Calculated properties

At the DFT-r2SCAN level, interstitial-type H defect near the boundary of non-crystalline SiO$_2$ on non-crystalline InGaZnO$_4$ (distance to interface 2 = 6.0 Å, in a-SiO$_2$, CN(O) = 1 at q = +1, CN(Si) = 1 at q = -1) (remark: one site in one model; shallow levels aren't counted; its depth differs with its charge) shows a q for E$_{VBM}$ ≤ E$_F$ ≤ E$_{CBM}$ in a-InGaZnO$_4$ of 1 e.
According to HISS, an O vacancy near the interface of amorphous Al2O3 on amorphous InGaZnO4 (2.0 Å into the amorphous Al2O3 from interface 1, at a site bonded to 2 Al + 1 In) (remark: one site in one model; shallow levels aren't counted; a lower structure may be missing) has a q for E$_{VBM}$ ≤ E$_F$ ≤ E$_{CBM}$ in a-InGaZnO$_4$ of 2 e.
At the DFT-HSE06 level, Hf substituting for Ga, with H added, near the a-HfO$_2$/a-InGaZnO$_4$ interface (at a depth of 2.9 Å in amorphous InGaZnO$_4$ from interface 1) (remark: one site in one model; shallow levels aren't counted) shows a q for E$_{VBM}$ ≤ E$_F$ ≤ E$_{CBM}$ in a-InGaZnO$_4$ of 2 e.